Calculated properties

tetragonal Li3Co5Pt8 in P4/mmm
functional: DFT (r2SCAN)
E_form: -0.29 eV atom⁻¹

Mo2O3 in P4/mbm, (110) surface
functional: DFT (r2SCAN)
E_surf: 0.50 J/m²

orthorhombic Li5CuO3 in Cccm
functional: DFT (r2SCAN)
E_form: -1.73 eV atom⁻¹

orthorhombic TaNb2Te5 in Pnma
functional: r2SCAN+rVV10
E_form: -0.50 eV atom⁻¹

NiAs-type MgTe in P6_3/mmc
functional: the RPA on formation and cohesion (on r2SCAN's orbitals)
RPA-calculated E_form: -1.07 eV atom⁻¹
E_coh (RPA): 2.86 eV atom⁻¹
measured: MgTe (phase not stated): formation enthalpy = -1.085 eV/atom (298.15 K), cohesive energy = 2.86 eV per atom (heats of formation)

monoclinic CaSn3Ta2O12 in P2/c
functional: r2SCAN+rVV10
magnetic moment per atom: 0.00 Bohr magnetons per atom

monoclinic Ni3AgAs3 in C2/m
functional: r2SCAN+rVV10
E_form: -0.23 eV atom⁻¹

monoclinic MnScN2 in P2_1/c
functional: hybrid DFT (HSE06)
maximum local magnetic moment: 3.33 Bohr magnetons
saturation magnetic polarisation Js: 0.00 T
magnetic energy difference ΔE = E_other − EFM (lowest-energy other order): -87 meV per magnetic atom

NaCl-type MnN
functional: DFT (r2SCAN)
elastic shear modulus: 131 GPa
elastic modulus (E): 323 GPa

orthorhombic Ga5BiP4 in Pmm2
functional: r2SCAN+rVV10
E_form: -0.31 eV atom⁻¹

trigonal YFePdAs2 in P3m1
functional: DFT (r2SCAN)
ΔE = E(FM) − E(lowest order, noncollinear included): 133 meV per magnetic atom

triclinic BaY2WTe6 in P-1
functional: DFT (r2SCAN)
E_form: -1.25 eV atom⁻¹

monoclinic MoSn3As6 in P2_1
functional: r2SCAN+rVV10
ρ: 6.89 g/cm³
formation energy with respect to competing phases: 68 meV per atom
E_coh per atom: 3.56 eV atom⁻¹
total DOS at the Fermi energy: 0.28 per eV per atom

C15 PrPt2
functional: DFT (r2SCAN)
ρ: 14.96 g/cm³
formation energy with respect to competing phases: -54 meV per atom
total DOS at the Fermi energy: 0.26 per eV per atom

hexagonal La2O3 in P-3m1
functional: DFT (r2SCAN)
ρ: 6.58 g/cm³
E_coh per atom: 6.96 eV atom⁻¹
measured: density = 6.51 g/cm³ (theoretical full density), cohesive energy = 7.0141 eV per atom (0 K)

Fe5OsAl2 in P42/mcm
functional: DFT (r2SCAN)
magnetic moment per atom: 1.63 Bohr magnetons per atom